DFT results

| formula | symmetry | case | functional | remark | result |
|---|---|---|---|---|---|
| YNbSe4 | I41/a, tetragonal | - | r²SCAN | - | directionally averaged hole effective mass (harmonic mean) 0.838 m₀ |
| SbTeCl | P3m1, trigonal | 2D sheet, 1-layer slab | rVV10 | - | directionally averaged hole effective mass (harmonic mean) 1.031 m₀ |
| orthorhombic CuGeO3 | Pmma | sheet, 1 layer | rVV10 | not the ground state; doubtful: the gap is so narrow that the bands may be inverted | directionally averaged hole effective mass (harmonic mean) 1.437 m₀ |
| Cs2Ca2H2Cl3F | Fmmm, orthorhombic | - | HISS | - | directionally averaged hole effective mass (harmonic mean) 1.064 m₀; Voigt–Reuss–Hill shear modulus 18.14 GPa; Hill Young's modulus EH 45.12 GPa; highest zone-center phonon frequency of the computed cell 1107 1/cm; ν (Hill average) 0.243; longitudinal sound velocity vl (polycrystalline) 4.157 km/s |
| HfO2 | Pbcn, orthorhombic | - | HSE | doubtful | directionally averaged hole effective mass (harmonic mean) 3.274 m₀ |
| Cs2H4AsPO8 | C2, monoclinic | - | MGGAC | doubtful | directionally averaged hole effective mass (harmonic mean) 6.545 m₀ |
| Pb6Se5S | P-62m, hexagonal | - | HSE | doubtful: the gap is so narrow that the bands may be inverted | directionally averaged hole effective mass (harmonic mean) 0.062 m₀ |
| VMoF6 | R-3, rhombohedral | - | r²SCAN+rVV10 | doubtful | directionally averaged hole effective mass (harmonic mean) 4.243 m₀ |
| Sr4Zn4BiAs3F4 | I4mm, tetragonal | - | r²SCAN | doubtful | directionally averaged hole effective mass (harmonic mean) 0.341 m₀ |
| Mg2Hg2SeTe3 | Pm, monoclinic | - | r²SCAN | - | directionally averaged hole effective mass (harmonic mean) 0.335 m₀; Voigt–Reuss–Hill shear modulus 13.59 GPa; Hill Young's modulus EH 36.66 GPa; ν (Hill average) 0.349; longitudinal sound velocity vl (polycrystalline) 3.190 km/s; vt (polycrystal) 1.536 km/s |
| Ca3MgMo4O16 | C2, monoclinic | - | r²SCAN | doubtful | directionally averaged hole effective mass (harmonic mean) 3.734 m₀ |
| RuSeTe | P21/c, monoclinic | - | GGA-PBEsol | - | directionally averaged hole effective mass (harmonic mean) 0.525 m₀; Voigt–Reuss–Hill shear modulus 78.95 GPa; Hill Young's modulus EH 198.0 GPa; ν (Hill average) 0.254; longitudinal sound velocity vl (polycrystalline) 5.328 km/s |